Calculated properties

orthorhombic HfS4Sn [Pmc2_1] by HSE06+D3 → lattice constant a 3.622 Å, lattice constant b 6.352 Å, lattice constant c 12.20 Å, density 5.034 g/cm³, mean distance to the nearest neighbour 2.533 Å, mean spacing of the layers 6.101 Å
B2 InY [Pm-3m], neutral indium vacancy (VIn), 32 atoms per supercell by GGA-PBEsol → density of states within about 0.4 eV of the Fermi level 0.622 states/eV per atom
Sr2ScO3Cl [P4/nmm], (100) surface, 10.2 Å film by r²SCAN → surface energy 0.9 J/m²
rhombohedral HfS6VZr [R3] by GGA-PBEsol → density of states within about 0.2 eV of the Fermi level 0.527 states/eV per atom, spin polarisation near the Fermi level 96.76 %, largest spin moment on one atom 1.292 μB
rhombohedral CdSe7Zn6 [R3m], neutral cadmium antisite on the zinc site (CdZn) (site 3 of 6), 42 atoms per supercell by HSE06 → calculated widest gap near the Fermi level 1.964 eV, calculated gap between filled and empty levels 1.964 eV
tetragonal KMnCl3 (potassium manganese chloride) [P4/mbm], (101) face, 8.1 Å thick by PET-OMat-S (machine-learned potential) (remark: not the ground state) → surface energy 0.1 J/m²
SrAlGa5 [P4mm] by r²SCAN → density 5.201 g/cm³, mean distance to the nearest neighbour 2.605 Å, lattice constant a 4.359 Å, lattice constant c 7.782 Å, mean distance from Ga to its 3 nearest neighbours 2.545 Å, mean distance from Al to its 3 nearest neighbours 2.574 Å
monoclinic S6Se2Sn3V [P2/m], tin-site gallium (Ga_Sn) (site 2 of 3), site fraction 1/6 by rVV10 → substitution energy 0.2 eV
monoclinic BaCaLaSrTe4 [P2/m] by HSE06 → density of states within about 0.4 eV of the Fermi level 0.286 states/eV per atom, shear modulus (Hill average) 22.85 GPa, Young's modulus (Hill average) 57.54 GPa, highest zone-centre vibration of the computed cell 177.2 cm⁻¹, energy of mixing from Ba2CaLaTe4 and Sr2CaLaTe4 in the P2/m structure 6.004 meV/atom, Poisson's ratio (Hill average) 0.259
orthorhombic InBr2 (indium dibromide) [Pnna], (001) face, 15.5 Å thick by PET-MAD-S 1.6 (machine-learned potential) → surface energy 0.1 J/m²
monoclinic BrCaI2Rb [P2_1/m] by MACE-MPA-0 (machine-learned potential) → energy of formation -1.8 eV per atom
Ta4Mo3WN4 [I4mm] by PET-OMat-S (machine-learned potential) → transverse speed of sound in a polycrystal 3.384 km/s, elastic Debye temperature 482.9 K